{"formula": "N_O in amorphous In-Ga-Zn-O (In:Ga:Zn = 3:2:1)", "case": "original O-site coordination: 1 Zn + 2 In at 2.01, 2.04 and 2.10 Å, respectively", "xc": "HSE06 (relaxed in HSE06)", "remark": "a learned potential made the glass; not checked against measurements, and a related check on crystals missed; one site in one model", "effective correlation energy U [eV]": -0.39}
{"formula": "interstitial O in amorphous In-Zn-O with an In/Zn atomic ratio of 5/1", "case": "at a site where it relaxes in charge state 0 to a peroxide ion, with O–In bonds of 2.11 and 2.17 Å on one O and 2.12 and 2.16 Å on the other", "xc": "HISS", "remark": "a learned potential made the glass; not checked against measurements, and a related check on crystals missed; a single hole may be bound too weakly; one site in one model; includes a lasting rearrangement of the glass; a lower form of another sort isn't counted", "effective correlation energy U [eV]": -1.73}
{"formula": "interstitial O in amorphous InGaZnO4 of low density (5.24 g/cm³)", "case": "at a site where it rests at charge 0 as a peroxide ion, with O bonded to Ga at 1.93 Å, In at 2.14 Å, and O bonded to In at 2.24 Å, Zn at 2.31 Å, In at 2.31 Å", "xc": "DD-PBE0", "remark": "a learned potential made the glass; not checked against measurements, and a related check on crystals missed; a single hole may be bound too weakly; one site in one model", "effective correlation energy U [eV]": -0.50}
{"formula": "an O vacancy near the interface of Hf0.5Zr0.5O2/SiO2 on Si(001)", "case": "1.7 Å into the amorphous SiO2 from interface 3, the second interface of SiO2 with Hf0.5Zr0.5O2, at a site bonded to 2 Si", "xc": "HISS", "remark": "one site in one model; not converged with the cell's size; the same calculation in HSE06 missed its lab check", "effective correlation energy U (charge +1) [eV]": -1.77}